CdHg2ZnTe4 in P3m1 by r2SCAN0 => calculated VBM–CBM gap 1.54 eV
zinc blende BN, +2.25% shear strain between [110] and [001] by TASK => calculated VBM–CBM gap 5.33 eV [expt.: unstrained BN (cubic, F-43m): band gap = 6.4 eV]
Au2MgSiO4 in C2/m by Hartree-Fock => calculated VBM–CBM gap 8.06 eV
RbBa2TlI6 in R3 by HSE06 => calculated VBM–CBM gap 4.79 eV
Ag5Al in P-62m by LDA+SOC => calculated VBM–CBM gap 0.00 eV
open-framework Si (Si24), -1% biaxial strain in the (010) plane by DD-r2SCANH => calculated VBM–CBM gap 1.08 eV [expt.: unstrained Si (Si24, Cmcm): band gap = 1.35 eV (quasi-direct)]
InGa2AlN2As2 in Pm, at 4 GPa by HSE06 => calculated VBM–CBM gap 0.00 eV
Mg2STe in R3m, +4.5% biaxial strain in the (0001) plane, other dimensions held by HSE12 => calculated VBM–CBM gap 2.57 eV
HfZrSe2Te2 in C2/m, -0.8% biaxial strain in the (100) plane by r2SCAN+D3(BJ) => calculated VBM–CBM gap 0.00 eV
CaAuC2 in Amm2, on the lattice of CaNiC2 by r2SCAN+rVV10 => calculated VBM–CBM gap 0.00 eV
ZrTe4 in P4/mcc by HSE06 => calculated VBM–CBM gap 0.00 eV
half-Heusler TiIrAs, at 2 GPa by HSE06 => calculated VBM–CBM gap 1.74 eV
EuGe2-type BaSi2, at 0.5 GPa by TM => calculated VBM–CBM gap 0.00 eV [expt.: BaSi2 (Pnma) at ambient pressure: band gap = 1.3 eV]
ullmannite-type IrSbSe by N12 => calculated VBM–CBM gap 1.18 eV
MoWO6 in P4/n by HLE17 => calculated VBM–CBM gap 0.63 eV
NiZn8 in I4/mmm by r²SCAN => calculated VBM–CBM gap 0.00 eV
BaSrNiGa in R3m, at 2 GPa by HSE06 => calculated VBM–CBM gap 0.00 eV
ZnCd2Al3Bi3Te3 in Cm by PBEsol (remark: doubtful: the gap is so narrow that the bands may be crossed or inverted) => calculated VBM–CBM gap 0.09 eV
GaSbSSe3 in P1 by PBE0 => calculated VBM–CBM gap 2.98 eV
YGa2 in P6/mmm by PBEsol => calculated VBM–CBM gap 0.00 eV [expt.: band gap = 0 eV (C32, a metal, no gap)]
Lu4Au3Li in P4/mmm, on the lattice of Y4Au3Li by r²SCAN => calculated VBM–CBM gap 0.00 eV
KNaZn2P2 in P4mm by mBEEF => calculated VBM–CBM gap 1.16 eV
Al2PSb in R3m by WC => calculated VBM–CBM gap 0.35 eV
In4AlGaP4Sb2 in P1 by HSE06 => calculated VBM–CBM gap 0.87 eV